First-principles data

A (100) slab of AuNi2Hf2 (space group #127) (6.9 Å thin film) was studied in LDA (remark: doubtful: it includes the strain energy of another functional's geometry), where its surface energy σ equals 2.39 J m⁻². A (100) slab of InBa2 (space group #62) (7.8 Å thin film) was studied in r2SCAN, where its surface energy σ equals 0.47 J m⁻². Within r2SCAN+SOC, the (010) surface of Mg2Cd3S2Se3 (space group Cm) (6.3 Å film) (remark: doubtful: it includes the strain energy of another functional's geometry) is found to have a surface energy σ of 0.49 J m⁻². A (001) slab of CoIr3Ru (space group #12) (10.1 Å thin film) was studied in r2SCAN (remark: doubtful), where its surface energy σ equals 3.03 J m⁻². Within r2SCAN, the (010) surface of BaSi (space group Pnma) (10.2 Å film) (remark: doubtful: it includes the strain energy of another functional's geometry) is found to have a surface energy σ of 0.52 J m⁻². Within SevenNet-l3i5 (machine-learned potential), a (100) slab of SnCuAg2Se4 (space group #121) (11.4 Å thin film) is found to have a surface energy σ of 0.38 J m⁻². A (100) slab of Ga2Ni5Pt2 (space group #12) (10.5 Å thin film) was studied in BLYP (remark: doubtful: it includes the strain energy of another functional's geometry), where its surface energy σ equals 1.14 J m⁻². Within PBEsol, the (100) surface of Si2CGe (space group C2) (6.9 Å film) is found to have a surface energy σ of 1.22 J m⁻². Within r2SCAN+rVV10, a (10-10) slab of Co2CdF6 (space group #162) (4.5 Å thin film) (remark: doubtful: it includes the strain energy of another functional's geometry) is found to have a surface energy σ of 0.99 J m⁻². A (110) slab of Pt5Co (space group #123) (7.7 Å thin film) was studied in SOGGA (remark: doubtful: it includes the strain energy of another functional's geometry), where its surface energy σ equals 2.49 J m⁻². A (110) slab of CdCu2SiS2Te2 (space group #42) (14.4 Å thin film) was studied in r2SCAN, where its surface energy σ equals 0.42 J m⁻². Within PET-OMat-S (machine-learned potential), the (10-11) surface of Ti2V2W3 (space group R-3m) (3.7 Å film) is found to have a surface energy σ of 2.48 J m⁻².